Computed values

scalar-relativistic CCSD(T) predicts that the isolated neutral Ga–As diatomic system (lowest electronic state obtained, classical binary collision, repulsive part of the potential only, energy in the centre-of-mass frame) (remark: not checked against measurements) has a momentum-transfer cross section (at 100 eV) of 3.68 Å² and a momentum-transfer cross section (at 300 eV) of 2.34 Å².
scalar-relativistic CCSD(T) predicts that the isolated neutral H–Ru diatomic system (lowest electronic state obtained, classical binary collision, repulsive part of the potential only, energy in the centre-of-mass frame) (remark: not checked against measurements) has a momentum-transfer cross section (at 100 eV) of 1.05 Å², a momentum-transfer cross section (at 300 eV) of 0.512 Å², a momentum-transfer cross section (at 1000 eV) of 0.179 Å² and a momentum-transfer cross section (at 3000 eV) of 0.0566 Å².
scalar-relativistic MP2 gives the isolated neutral B–Tl diatomic system (lowest electronic state obtained, classical binary collision, repulsive part of the potential only, energy in the centre-of-mass frame) (remark: not checked against measurements) a momentum-transfer cross section (at 100 eV) of 2.82 Å², a momentum-transfer cross section (at 300 eV) of 1.63 Å², a momentum-transfer cross section (at 1000 eV) of 0.789 Å² and a momentum-transfer cross section (at 3000 eV) of 0.355 Å².
scalar-relativistic MP2 gives the isolated neutral Y–W diatomic system (lowest electronic state obtained, classical binary collision, repulsive part of the potential only, energy in the centre-of-mass frame) (remark: not checked against measurements; less sure, as one determinant describes the pair poorly; far from CCSD(T), as second order isn't enough) a momentum-transfer cross section (at 100 eV) of 4.83 Å², a momentum-transfer cross section (at 300 eV) of 3.22 Å² and a momentum-transfer cross section (at 1000 eV) of 1.86 Å².